Computed values

| Formula | Symmetry | Case | Method | Remark | Result |
|---|---|---|---|---|---|
| InRh3 | Pmmn, No. 59 | - | HSE06 | - | density of states within about 0.2 eV of the Fermi level 0.590 states/eV per atom |
| Zr3Ta2Ge3 | P63/mcm | neutral Ta vacancy, 32-atom cell, from the pure elements | PBEsol | - | formation energy 1.91 eV |
| Ge3Hf4Mo | I4/mcm, No. 140 | - | r2SCAN | - | formation energy -0.64 eV/atom |
| Hf2Se3Te | C2/m, No. 12 | neutral selenium vacancy (site 2 of 3), relative to the pure elements, supercell of 24 atoms | HSE06+D3(BJ) | doubtful: it includes the strain energy of another functional's geometry | formation energy 4.75 eV |
| MoNb2V(1 1 0) slab | F-43m, No. 216 | 4.5-Å-thick slab | PBEsol | - | calculated band gap 0.00 eV |
| CoGe4NiRu2(0 1 0) slab | Cm, No. 8 | 7.5-Å-thick slab | vdW-DF-cx | - | calculated band gap 0.00 eV |
| Ti2HgBr4 | C2/m | (010) surface, 8.6 Å film | MS0 | doubtful: it includes the strain energy of another functional's geometry | surface energy 0.24 J/m2 |
| C2O6RbTl | R-3, No. 148 | neutral interstitial helium atom, relative to the pure elements, supercell of 40 atoms | HSE06 | doubtful: it includes the strain energy of another functional's geometry | formation energy 0.18 eV |
| Ga2NbO8P | P-4, No. 81 | - | revTPSS | - | electron effective mass 1.66 m_e |
| CuSb2Sn(1 1 0) slab | I-42d, No. 122 | 4.3-Å-thick slab | r2SCAN | - | surface energy 0.49 J/m2 |
| Mg2P2Sr(11-20) slab | P-3m1, No. 164 | 6.4-Å-thick slab | mBEEF | - | electron affinity 2.99 eV |
| Cu2IrNiSc4 | R-3m, No. 166 | neutral iridium vacancy, relative to the pure elements, supercell of 32 atoms | BEEF-vdW | doubtful: it includes the strain energy of another functional's geometry | formation energy 2.94 eV |
| AlGaGe2Mn2 | Imma, No. 74 | - | LDA | - | density of states within about 0.4 eV of the Fermi level 0.625 states/eV per atom; spin polarisation near the Fermi level -41.69 %; largest spin moment on one atom 1.426 μB |
| Ba3Ge2Mg(1 0 0) slab | Ibam, No. 72 | 11.5-Å-thick slab | HISS | doubtful: it includes the strain energy of another functional's geometry | surface energy 0.70 J/m2 |
| Ba2O9Ru3Sr | R-3m, No. 166 | - | MS1 | - | density of states within about 0.4 eV of the Fermi level 0.580 states/eV per atom |
| BiLaO2Se(0 1 0) slab | P21/m, No. 11 | 6.1-Å-thick slab | r2SCAN+D4 | - | surface energy 0.81 J/m2 |